Computed values

[LDA] TiCuZnGa in Pmmm (remark: doubtful: it includes the strain energy of another functional's geometry): E_f = -0.29 eV atom⁻¹
[PET-OMat-S (machine-learned potential)] Ti2Pd in Fmmm: highest Gamma-point phonon wavenumber of the calculated cell = 309.8 cm-1
[AM05] Na3Ag2AuF6 in C2/m: E_f = -1.80 eV atom⁻¹
[PBEsol] Zr2TiC in P-6m2: lowest Γ-point phonon frequency excluding acoustic modes (imaginary reported as negative) = 33.91 cm-1
[HSE06] Ba3SeTe2 in Immm: calculated VBM–CBM gap = 2.38 eV
[MACE-MPA-0 (machine-learned potential)] Y3LuGa2B2 in Cm: cell volume per atom = 20.1 Å^3/atom
[SevenNet-l3i5 (machine-learned potential)] Ca4ZnCuO6 in C2/m: cell volume per atom = 13.0 Å^3/atom
[r2SCAN] NiCoAl in Cmcm: magnetic moment = 0.58 μ_B/atom